Computed values

formula & symmetry & system & method & remark & result \\
\hline
CoLa$_2$O$_4$(001) slab & No. 139 & - & RPBE & - & E$_{ad}$ of O using RPBE 1.11 eV; E$_{ads}$ of CO (RPBE) -0.71 eV; RPBE adsorption energy difference ΔE_O − ΔE_CO 1.82 eV \\
Sn$_2$CuPtNa$_2$(010) slab & No. 66 & - & RPBE & - & E$_{ad}$ of O using RPBE 0.08 eV; E$_{ads}$ of CO (RPBE) -0.25 eV; RPBE adsorption energy difference ΔE_O − ΔE_CO 0.33 eV \\
Be$_5$Pd$_2$Rh$_4$(010) slab & No. 65 & - & RPBE & - & E$_{ad}$ of O using RPBE -0.47 eV; E$_{ad}$ of N using RPBE -0.08 eV; RPBE adsorption energy of N relative to that of O 0.38 eV \\
AgNb$_3$(001) slab & No. 12 & - & RPBE & - & E$_{ad}$ of O using RPBE 1.96 eV \\
Sn$_3$Ir$_2$(0001) slab & No. 194 & slab: large & RPBE & - & E$_{ad}$ of O using RPBE 1.34 eV; E$_{ads}$ of CO (RPBE) -1.08 eV; RPBE adsorption energy difference ΔE_O − ΔE_CO 2.42 eV \\
NaSc6N2 & P-3m1 & (0001) surface & RPBE & - & E$_{ad}$ of O using RPBE -3.32 eV \\
PtSbTe(100) slab & No. 198 & slab: large & RPBE & - & E$_{ad}$ of O using RPBE 1.60 eV; E$_{ads}$ of CO (RPBE) -0.32 eV; RPBE adsorption energy difference ΔE_O − ΔE_CO 1.92 eV \\
Pd$_4$LiGeSi(001) slab & No. 123 & - & RPBE & - & E$_{ad}$ of O using RPBE 0.06 eV; E$_{ads}$ of CO (RPBE) -0.61 eV; RPBE adsorption energy difference ΔE_O − ΔE_CO 0.67 eV \\
Cu$_4$Ni$_{15}$Fe(001) slab & No. 85 & - & RPBE & - & E$_{ad}$ of O using RPBE 0.34 eV; E$_{ads}$ of CO (RPBE) -1.08 eV; RPBE adsorption energy difference ΔE_O − ΔE_CO 1.42 eV \\
LiZnN (lithium zinc nitride) & No. 216 & (110) face & RPBE & - & E$_{ad}$ of O using RPBE 1.29 eV; E$_{ads}$ of CO (RPBE) -1.60 eV; RPBE adsorption energy difference ΔE_O − ΔE_CO 2.90 eV \\
TlRh2O4 & Fd-3m & (111) surface & RPBE & - & E$_{ad}$ of O using RPBE 0.55 eV; E$_{ad}$ of Cl using RPBE -1.26 eV; RPBE adsorption energy of O relative to that of Cl 1.80 eV \\
Rh$_2$Mn$_2$Sb(001) slab & No. 129 & - & RPBE & relaxed again to a volume 11% larger than its try's & E$_{ad}$ of O using RPBE 0.72 eV; E$_{ads}$ of CO (RPBE) -0.80 eV; RPBE adsorption energy difference ΔE_O − ΔE_CO 1.52 eV \\
MgCr2Pt9 & P4/mmm & (113) surface & RPBE & - & E$_{ad}$ of O using RPBE 0.30 eV; E$_{ads}$ of CO (RPBE) -1.48 eV; RPBE adsorption energy difference ΔE_O − ΔE_CO 1.78 eV \\
Hg$_2$CuPd$_2$(001) slab & No. 139 & - & RPBE & relaxed again to a volume 9% larger than its try's & E$_{ad}$ of O using RPBE 2.46 eV; E$_{ads}$ of OOH (RPBE) 4.08 eV; RPBE adsorption energy difference ΔE_O − ΔE_OOH -1.62 eV \\
Co5Ge & Cmme & (001) surface, slab: large & RPBE & - & E$_{ad}$ of O using RPBE 0.79 eV \\
Cu$_4$BiNa$_2$O$_8$(120) slab & No. 14 & - & RPBE & relaxed again to a b axis 6% longer than its try's & E$_{ad}$ of O using RPBE 2.79 eV; E$_{ads}$ of OOH (RPBE) 3.92 eV; RPBE adsorption energy difference ΔE_O − ΔE_OOH -1.14 eV \\
Ni$_{10}$V$_3$Si(001) slab & No. 12 & - & RPBE & - & E$_{ad}$ of O using RPBE 0.11 eV; E$_{ads}$ of CO (RPBE) -1.09 eV; RPBE adsorption energy difference ΔE_O − ΔE_CO 1.20 eV \\
Ir$_{15}$Os$_3$W$_{14}$ & No. 6 & - & RPBE & −1.13 eV on another face & E$_{ad}$ of O using RPBE -0.39 eV \\
IrB2 & C2/m & (11-1) surface & RPBE & - & E$_{ad}$ of O using RPBE -0.06 eV; E$_{ads}$ of CO (RPBE) -0.89 eV; RPBE adsorption energy difference ΔE_O − ΔE_CO 0.83 eV \\
antiperovskite InFe$_3$N(100) slab & - & - & RPBE & - & E$_{ad}$ of O using RPBE 0.21 eV; E$_{ads}$ of CO (RPBE) -1.47 eV; RPBE adsorption energy difference ΔE_O − ΔE_CO 1.69 eV \\
Eu2Pd3Ag14 & R-3m & (0001) surface & RPBE & - & E$_{ad}$ of O using RPBE -0.42 eV; E$_{ads}$ of CO (RPBE) -0.88 eV; RPBE adsorption energy difference ΔE_O − ΔE_CO 0.46 eV \\
Pd$_3$YS$_4$(211) slab & No. 223 & - & RPBE & - & E$_{ad}$ of O using RPBE 0.77 eV; E$_{ads}$ of CO (RPBE) -0.86 eV; RPBE adsorption energy difference ΔE_O − ΔE_CO 1.63 eV \\
Ir$_{23}$Nd$_4$La$_6$ & No. 12 & slab: large & RPBE & −1.57 eV on another face & E$_{ad}$ of O using RPBE -0.77 eV \\
PtNi$_3$(001) slab & No. 10 & slab: large & RPBE & - & E$_{ad}$ of O using RPBE 1.23 eV \\